Calculated properties

## monoclinic Ca2 P1 Pt6 (No. 12)
r2SCAN meta-GGA results
interband part of Im ε(ω) at a photon energy of 0.5 eV: 40
interband part of Im ε(ω) at a photon energy of 0.75 eV: 43
interband part of Im ε(ω) at a photon energy of 1 eV: 35
interband part of Im ε(ω) at a photon energy of 1.25 eV: 40
interband part of Im ε(ω) at a photon energy of 1.5 eV: 35
interband part of Im ε(ω) at a photon energy of 2 eV: 18

## orthorhombic Al3 Co5 (No. 65)
r2SCAN meta-GGA results
interband part of Im ε(ω) at a photon energy of 0.5 eV: 39
interband part of Im ε(ω) at a photon energy of 0.75 eV: 16
interband part of Im ε(ω) at a photon energy of 1 eV: 20
interband part of Im ε(ω) at a photon energy of 1.25 eV: 33
interband part of Im ε(ω) at a photon energy of 1.5 eV: 30
interband part of Im ε(ω) at a photon energy of 2 eV: 13

## Fe2Co4Zn2C (I4/mmm)
r2SCAN meta-GGA results
interband part of Im ε(ω) at a photon energy of 3 eV: 13
interband part of Im ε(ω) at a photon energy of 5 eV: 7.7

## tetragonal Ge1 Mg1 Sr1 (No. 129)
r2SCAN meta-GGA results
interband part of Im ε(ω) at a photon energy of 3 eV: 14
interband part of Im ε(ω) at a photon energy of 5 eV: 5.5

## tetragonal Nb1 Ni1 Ti4 (No. 123)
r2SCAN meta-GGA results
interband part of Im ε(ω) at a photon energy of 0.5 eV: 81
interband part of Im ε(ω) at a photon energy of 0.75 eV: 56
interband part of Im ε(ω) at a photon energy of 1 eV: 49
interband part of Im ε(ω) at a photon energy of 1.25 eV: 42
interband part of Im ε(ω) at a photon energy of 1.5 eV: 33
interband part of Im ε(ω) at a photon energy of 2 eV: 23

## Ti4VAu3 (P4/mmm)
r2SCAN meta-GGA results
interband part of Im ε(ω) at a photon energy of 3 eV: 14
interband part of Im ε(ω) at a photon energy of 5 eV: 8.0

## tetragonal Ba1 Ir2 N2 Sr1 (No. 115)
r2SCAN meta-GGA results
interband part of Im ε(ω) at a photon energy of 3 eV: 8.1
interband part of Im ε(ω) at a photon energy of 5 eV: 3.5

## Ti2Rh3 (I4/mmm)
r2SCAN meta-GGA results
interband part of Im ε(ω) at a photon energy of 3 eV: 26
interband part of Im ε(ω) at a photon energy of 5 eV: 13

## Ta₆Ni₁₆Si₇ G phase
r2SCAN meta-GGA results
interband part of Im ε(ω) at a photon energy of 0.5 eV: 90
interband part of Im ε(ω) at a photon energy of 0.75 eV: 65
interband part of Im ε(ω) at a photon energy of 1 eV: 37
interband part of Im ε(ω) at a photon energy of 1.25 eV: 28
interband part of Im ε(ω) at a photon energy of 1.5 eV: 20
interband part of Im ε(ω) at a photon energy of 2 eV: 29

## tetragonal Ni5 Pd3 (No. 123)
r2SCAN meta-GGA results
interband part of Im ε(ω) at a photon energy of 3 eV: 10
interband part of Im ε(ω) at a photon energy of 5 eV: 5.0

## tetragonal Mo1 Pt3 (No. 139)
r2SCAN meta-GGA results
interband part of Im ε(ω) at a photon energy of 0.5 eV: 42
interband part of Im ε(ω) at a photon energy of 0.75 eV: 43
interband part of Im ε(ω) at a photon energy of 1 eV: 50
interband part of Im ε(ω) at a photon energy of 1.25 eV: 39
interband part of Im ε(ω) at a photon energy of 1.5 eV: 37
interband part of Im ε(ω) at a photon energy of 2 eV: 51

## orthorhombic Cd1 Ge1 Sr1 (No. 62)
r2SCAN meta-GGA results
interband part of Im ε(ω) at a photon energy of 3 eV: 16
interband part of Im ε(ω) at a photon energy of 5 eV: 4.6

## L12 Ni₃Pt (No. 221)
r2SCAN meta-GGA results
interband part of Im ε(ω) at a photon energy of 0.5 eV: 40
interband part of Im ε(ω) at a photon energy of 0.75 eV: 29
interband part of Im ε(ω) at a photon energy of 1 eV: 32
interband part of Im ε(ω) at a photon energy of 1.25 eV: 35
interband part of Im ε(ω) at a photon energy of 1.5 eV: 32
interband part of Im ε(ω) at a photon energy of 2 eV: 23

## orthorhombic Ir1 Rh1 Ru1 Ti1 (No. 47)
r2SCAN meta-GGA results
interband part of Im ε(ω) at a photon energy of 3 eV: 31
interband part of Im ε(ω) at a photon energy of 5 eV: 8.6

## orthorhombic Au2 La3 N1 (No. 63)
r2SCAN meta-GGA results
interband part of Im ε(ω) at a photon energy of 0.5 eV: 53
interband part of Im ε(ω) at a photon energy of 0.75 eV: 38
interband part of Im ε(ω) at a photon energy of 1 eV: 33
interband part of Im ε(ω) at a photon energy of 1.25 eV: 26
interband part of Im ε(ω) at a photon energy of 1.5 eV: 16
interband part of Im ε(ω) at a photon energy of 2 eV: 8.6

## B19 WIr
r2SCAN meta-GGA results
interband part of Im ε(ω) at a photon energy of 3 eV: 30
interband part of Im ε(ω) at a photon energy of 5 eV: 19

## Mo2TeSe2S (P3m1)
r²SCAN+rVV10 results
interband part of Im ε(ω) at a photon energy of 0.5 eV: 0.02
interband part of Im ε(ω) at a photon energy of 0.75 eV: 0.07
interband part of Im ε(ω) at a photon energy of 1 eV: 0.26
interband part of Im ε(ω) at a photon energy of 1.25 eV: 3.1
interband part of Im ε(ω) at a photon energy of 1.5 eV: 4.9
interband part of Im ε(ω) at a photon energy of 2 eV: 9.4

## cubic Fe1 Mg1 Pt1 Rh1 (No. 216)
r2SCAN meta-GGA results
interband part of Im ε(ω) at a photon energy of 3 eV: 19
interband part of Im ε(ω) at a photon energy of 5 eV: 7.0

## tetragonal Ag1 Pd2 Pt3 (No. 123)
r2SCAN meta-GGA results
interband part of Im ε(ω) at a photon energy of 3 eV: 11
interband part of Im ε(ω) at a photon energy of 5 eV: 4.5

## rhombohedral P1 S2 Zr2 (No. 166)
r²SCAN+rVV10 results
interband part of Im ε(ω) at a photon energy of 3 eV: 7.8
interband part of Im ε(ω) at a photon energy of 5 eV: 11

## TmPt2B (P6222)
r2SCAN meta-GGA results
interband part of Im ε(ω) at a photon energy of 3 eV: 14
interband part of Im ε(ω) at a photon energy of 5 eV: 10

## orthorhombic Au5 Ca6 Pt1 (No. 65)
r2SCAN meta-GGA results
interband part of Im ε(ω) at a photon energy of 0.5 eV: 6.0
interband part of Im ε(ω) at a photon energy of 0.75 eV: 1.8
interband part of Im ε(ω) at a photon energy of 1 eV: 2.0
interband part of Im ε(ω) at a photon energy of 1.25 eV: 2.5
interband part of Im ε(ω) at a photon energy of 1.5 eV: 3.8
interband part of Im ε(ω) at a photon energy of 2 eV: 9.9

## orthorhombic In5 Ir2 Sr1 (No. 71)
r2SCAN meta-GGA results
interband part of Im ε(ω) at a photon energy of 0.5 eV: 51
interband part of Im ε(ω) at a photon energy of 0.75 eV: 43
interband part of Im ε(ω) at a photon energy of 1 eV: 31
interband part of Im ε(ω) at a photon energy of 1.25 eV: 27
interband part of Im ε(ω) at a photon energy of 1.5 eV: 19
interband part of Im ε(ω) at a photon energy of 2 eV: 19

## tetragonal Al4 Hf1 Sc5 (No. 123)
r2SCAN meta-GGA results
interband part of Im ε(ω) at a photon energy of 0.5 eV: 40
interband part of Im ε(ω) at a photon energy of 0.75 eV: 30
interband part of Im ε(ω) at a photon energy of 1 eV: 23
interband part of Im ε(ω) at a photon energy of 1.25 eV: 27
interband part of Im ε(ω) at a photon energy of 1.5 eV: 29
interband part of Im ε(ω) at a photon energy of 2 eV: 23

## cubic Au1 In7 (No. 225)
r2SCAN meta-GGA results
interband part of Im ε(ω) at a photon energy of 3 eV: 4.6
interband part of Im ε(ω) at a photon energy of 5 eV: 1.6

## monoclinic Sn1 Te5 (No. 10)
r²SCAN+rVV10 results
interband part of Im ε(ω) at a photon energy of 3 eV: 8.0
interband part of Im ε(ω) at a photon energy of 5 eV: 2.8

## orthorhombic Ir1 Rh5 V2 (No. 38)
r2SCAN meta-GGA results
interband part of Im ε(ω) at a photon energy of 0.5 eV: 56
interband part of Im ε(ω) at a photon energy of 0.75 eV: 48
interband part of Im ε(ω) at a photon energy of 1 eV: 41
interband part of Im ε(ω) at a photon energy of 1.25 eV: 45
interband part of Im ε(ω) at a photon energy of 1.5 eV: 61
interband part of Im ε(ω) at a photon energy of 2 eV: 68

## orthorhombic Ga1 Mg2 Pt5 (No. 55)
r2SCAN meta-GGA results
interband part of Im ε(ω) at a photon energy of 0.5 eV: 59
interband part of Im ε(ω) at a photon energy of 0.75 eV: 40
interband part of Im ε(ω) at a photon energy of 1 eV: 36
interband part of Im ε(ω) at a photon energy of 1.25 eV: 35
interband part of Im ε(ω) at a photon energy of 1.5 eV: 38
interband part of Im ε(ω) at a photon energy of 2 eV: 34

## SrPd2GaAl (P4/nmm)
r2SCAN meta-GGA results
interband part of Im ε(ω) at a photon energy of 3 eV: 4.9
interband part of Im ε(ω) at a photon energy of 5 eV: 5.0

## hexagonal Mo1 Nb1 Si1 (No. 189)
r2SCAN meta-GGA results
interband part of Im ε(ω) at a photon energy of 0.5 eV: 35
interband part of Im ε(ω) at a photon energy of 0.75 eV: 34
interband part of Im ε(ω) at a photon energy of 1 eV: 30
interband part of Im ε(ω) at a photon energy of 1.25 eV: 26
interband part of Im ε(ω) at a photon energy of 1.5 eV: 30
interband part of Im ε(ω) at a photon energy of 2 eV: 34

## monoclinic Ge1 Nb1 Pd4 (No. 15)
r2SCAN meta-GGA results
interband part of Im ε(ω) at a photon energy of 3 eV: 22
interband part of Im ε(ω) at a photon energy of 5 eV: 7.6

## orthorhombic Mg3 Zn1 (No. 63)
r2SCAN meta-GGA results
interband part of Im ε(ω) at a photon energy of 0.5 eV: 112
interband part of Im ε(ω) at a photon energy of 0.75 eV: 79
interband part of Im ε(ω) at a photon energy of 1 eV: 97
interband part of Im ε(ω) at a photon energy of 1.25 eV: 58
interband part of Im ε(ω) at a photon energy of 1.5 eV: 43
interband part of Im ε(ω) at a photon energy of 2 eV: 18